Calculated properties

4H-SiC (P63mc), Ru on Si's site, on the hexagonal site of Si, net spin 0 μB at charge 0 and 1 μB at charge -1 / HSE06 (remark: such energies were too low in their lab check) / classical (Franck-Condon) emission energy for radiative electron capture at charge 0 0.15 eV / vertical excitation energy from the defect level to the CBM, initial charge state -1 0.72 eV / classical (Franck-Condon) emission energy for radiative hole capture at charge -1 2.42 eV / E_abs for hole photoemission to the valence band from q = 0 (vertical) 2.99 eV
θ-aluminium oxide, vacant O site, O site, CN = 3 (Al), d_avg = 1.83 Å, M = 0 μB (q = +2), 1 μB (q = +1) / HISS (remark: one charge is never the lowest (negative U); such values missed their lab check) / classical (Franck-Condon) emission energy for radiative electron capture at charge +2 1.11 eV / vertical excitation energy from the defect level to the CBM, initial charge state +1 6.09 eV / classical (Franck-Condon) emission energy for radiative hole capture at charge +1 1.74 eV / E_abs for hole photoemission to the valence band from q = +2 (vertical) 6.73 eV
monoclinic HfO2 (P21/c), W on Hf's site next to a vacancy of Hf, net spin 1 μB at charge +1 and 0 μB at charge 0, in a metastable form at charge 0 / DD-r²SCAN (remark: one charge is never the lowest (negative U); such values missed their lab check) / classical (Franck-Condon) emission energy for radiative electron capture at charge +1 2.67 eV / vertical excitation energy from the defect level to the CBM, initial charge state 0 5.98 eV
gallium mononitride, Ge dopant on a Ga site next to a vacant Ga site, N↑ − N↓ equivalent to 1 μB at q = -1 and 0 μB at q = -2 / HSE06 (remark: such energies were too low in their lab check) / classical (Franck-Condon) emission energy for radiative electron capture at charge -1 0.66 eV / vertical excitation energy from the defect level to the CBM, initial charge state -2 1.88 eV / classical (Franck-Condon) emission energy for radiative hole capture at charge -2 1.33 eV / E_abs for hole photoemission to the valence band from q = -1 (vertical) 2.55 eV
hafnium zirconate (Pc), Ga dopant on a Hf site next to a vacant O site, O site, 2 Hf + 1 Zr neighbours at a mean 2.11 Å, net moment 0 μB at charge +1 and 1 μB at charge 0, metastable form at charge +1 / DD-r²SCAN (remark: one charge is never the lowest (negative U); the host also self-traps holes; such values missed their lab check) / classical (Franck-Condon) emission energy for radiative hole capture at charge 0 2.94 eV / E_abs for hole photoemission to the valence band from q = +1 (vertical) 5.67 eV